Simulation summary

compound; symmetry; case; functional; remark; result
VIr3; Pm-3m; -; DFT (r2SCAN); -; "density of electronic states g(E) within roughly 0.2 eV on either side of the Fermi level 0.480 states/eV per atom; mean magnitude of the group velocity on the Fermi surface 5.218 10⁵ m/s; polarization-averaged intraband plasma energy 5.601 eV; ρ0λ averaged over transport directions 10.72 10⁻¹⁶ Ω m²"
AuInSn; R-3m; -; DFT (r2SCAN); -; density of electronic states g(E) within roughly 0.2 eV on either side of the Fermi level 0.351 states/eV per atom
HfZrTa2Si2; I4mm; -; DFT (r2SCAN); -; density of electronic states g(E) within roughly 0.2 eV on either side of the Fermi level 0.410 states/eV per atom
LaZnSn2; P4/nmm; -; DFT (r2SCAN); -; "density of electronic states g(E) within roughly 0.2 eV on either side of the Fermi level 0.402 states/eV per atom; VRH shear modulus G 33.85 GPa; Hill-averaged Young's modulus 85.17 GPa; elastic stiffness c11 112.0 GPa; elastic stiffness c12 37.04 GPa; elastic stiffness c13 42.93 GPa"
LaRhAl5; P4/mmm; -; vdW-DF; -; density of electronic states g(E) within roughly 0.2 eV on either side of the Fermi level 0.280 states/eV per atom
Au2Cu2SnSb; I4mm; (001)-plane biaxial strain: +2%, cell clamped out of plane; DFT (PBEsol); -; "density of electronic states g(E) within roughly 0.2 eV on either side of the Fermi level 0.312 states/eV per atom; average in-plane stress (σxx + σyy)/2 (tensile > 0) 3.762 GPa"
VB3; C2/m; -; DFT (PBEsol); -; "density of electronic states g(E) within roughly 0.2 eV on either side of the Fermi level 0.181 states/eV per atom; VRH shear modulus G 249.1 GPa; Hill-averaged Young's modulus 575.9 GPa; Hill-averaged Poisson ratio 0.156; longitudinal wave velocity of the polycrystalline aggregate 11.59 km/s; transverse sound velocity vt of the polycrystalline aggregate 7.399 km/s"
Ta2InC; R3m; -; DFT (PBEsol); -; "density of electronic states g(E) within roughly 0.2 eV on either side of the Fermi level 0.389 states/eV per atom; mean magnitude of the group velocity on the Fermi surface 5.011 10⁵ m/s"
NbZr2TiN4; Pmm2; -; DFT (r2SCAN); -; density of electronic states g(E) within roughly 0.2 eV on either side of the Fermi level 0.360 states/eV per atom
Sr3Ga2SnGe; Imm2; -; hybrid DFT (HSE06); -; density of electronic states g(E) within roughly 0.2 eV on either side of the Fermi level 0.245 states/eV per atom
A15 Mo3Al; -; -; DFT (LDA); -; density of electronic states g(E) within roughly 0.2 eV on either side of the Fermi level 0.449 states/eV per atom
CaIrRuGe2; I-4m2; lattice parameters set to CaCoRuGe2 values; DFT (PBEsol); -; density of electronic states g(E) within roughly 0.2 eV on either side of the Fermi level 0.544 states/eV per atom
ScHfIrRh; F-43m; -; DFT (PBEsol); -; "density of electronic states g(E) within roughly 0.2 eV on either side of the Fermi level 0.635 states/eV per atom; mean magnitude of the group velocity on the Fermi surface 5.051 10⁵ m/s; polarization-averaged intraband plasma energy 5.508 eV; ρ0λ averaged over transport directions 9.768 10⁻¹⁶ Ω m²"
Ca2Pd3Al; R-3m; -; revTPSS; -; density of electronic states g(E) within roughly 0.2 eV on either side of the Fermi level 0.401 states/eV per atom
LaNiCuSi2; I-4m2; lattice parameters set to ZrNiCuSi2 values; hybrid DFT (HSE06); -; density of electronic states g(E) within roughly 0.2 eV on either side of the Fermi level 0.392 states/eV per atom
Ba3AlO; Pm-3m; on the lattice of Ba3InO; hybrid DFT (HSE06); -; density of electronic states g(E) within roughly 0.2 eV on either side of the Fermi level 0.829 states/eV per atom
Ti2TaMo3; Cmm2; -; r2SCAN+SOC; -; density of electronic states g(E) within roughly 0.2 eV on either side of the Fermi level 1.152 states/eV per atom
Au2AgZn; P4/mmm; -; r2SCAN+SOC; doubtful: the cells may differ in a second way, such as a distortion that only some of them made, so their differences needn't come from the stated change; "density of electronic states g(E) within roughly 0.2 eV on either side of the Fermi level 0.272 states/eV per atom; mean magnitude of the group velocity on the Fermi surface 10.07 10⁵ m/s"
In3Ga2Sb5; R3m; -; r2SCAN+SOC; -; density of electronic states g(E) within roughly 0.2 eV on either side of the Fermi level 0.021 states/eV per atom
Rh2CuAl; Fm-3m; -; DFT (PBEsol); -; "density of electronic states g(E) within roughly 0.2 eV on either side of the Fermi level 0.987 states/eV per atom; mean magnitude of the group velocity on the Fermi surface 3.462 10⁵ m/s"
WSi; P213; -; hybrid DFT (HSE06); -; density of electronic states g(E) within roughly 0.2 eV on either side of the Fermi level 0.419 states/eV per atom
RhRu; Pm-3m; -; hybrid DFT (HSE06); -; "density of electronic states g(E) within roughly 0.2 eV on either side of the Fermi level 0.608 states/eV per atom; spin polarization near EF -72.12 %; highest spin moment of any atom 2.613 μB"
TiNbAu; P4/nmm; +0.8% uniaxial deformation along [100]; DFT (PBEsol); -; "density of electronic states g(E) within roughly 0.2 eV on either side of the Fermi level 0.907 states/eV per atom; E_strained − E_unstrained 0.370 meV/atom; σ_uniaxial (tensile > 0) 1.002 GPa"
ScZr4Cu; P4/mmm; -; r2SCAN+SOC; -; density of electronic states g(E) within roughly 0.2 eV on either side of the Fermi level 1.176 states/eV per atom
Y2Si; I4/mcm; -; r2SCAN+rVV10+SOC; -; density of electronic states g(E) within roughly 0.2 eV on either side of the Fermi level 1.407 states/eV per atom
Ti3Pt2Si; P4/mmm; on the lattice of Ti3Pt2Ga; TM; -; density of electronic states g(E) within roughly 0.2 eV on either side of the Fermi level 0.898 states/eV per atom
Nb2Pd; Fmmm; (100)-plane biaxial strain: +1%, cell clamped out of plane; DFT (r2SCAN); -; "density of electronic states g(E) within roughly 0.2 eV on either side of the Fermi level 0.704 states/eV per atom; mean magnitude of the group velocity on the Fermi surface 5.162 10⁵ m/s; E_strained − E_unstrained 4.271 meV/atom; average in-plane stress (σxx + σyy)/2 (tensile > 0) 3.930 GPa"
SrCaAu2Sn2; P-3m1; -; r2SCAN+D3(BJ)-ATM+SOC; -; density of electronic states g(E) within roughly 0.2 eV on either side of the Fermi level 0.283 states/eV per atom
Ti3VC3N; Amm2; -; DFT (PBEsol); -; "density of electronic states g(E) within roughly 0.2 eV on either side of the Fermi level 0.358 states/eV per atom; VRH shear modulus G 212.9 GPa; Hill-averaged Young's modulus 512.9 GPa; Hill-averaged Poisson ratio 0.205; longitudinal wave velocity of the polycrystalline aggregate 10.32 km/s; transverse sound velocity vt of the polycrystalline aggregate 6.289 km/s"
Ta2WMoC4; Pmm2; lattice parameters set to Ta2WMoN4 values; WC; -; density of electronic states g(E) within roughly 0.2 eV on either side of the Fermi level 0.534 states/eV per atom
GeTe2; P63mc; -; r2SCAN+rVV10; doubtful; density of electronic states g(E) within roughly 0.2 eV on either side of the Fermi level 0.587 states/eV per atom
TiNi2In; Fm-3m; -; DFT (r2SCAN); -; "density of electronic states g(E) within roughly 0.2 eV on either side of the Fermi level 0.829 states/eV per atom; mean magnitude of the group velocity on the Fermi surface 3.111 10⁵ m/s"